Calculated properties

gas-phase dissociation HfCp(NMe2)2⁻ → HfCp(NMe2) + NMe2⁻; ωB97M-V//ωB97X-D3(BJ) (remark: not checked against measurements; spin-contaminated; more diffuse functions might bind the anion more; the ion is at best metastable); energy of dissociation at 0 K 3.39 eV
(10-14) facet of MgCl2, reaction Mg* + 2 Cl* + 2 NH3(g) → Mg vacancy + MgCl2(NH3)2(g) at a top Mg atom (originally bonded to 5 Cl), simulation cell with a 1.56 nm² cross-section parallel to the surface; ωB97M-V//r2SCAN+rVV10 (remark: not checked against measurements); overall reaction energy per atom removed 1.03 eV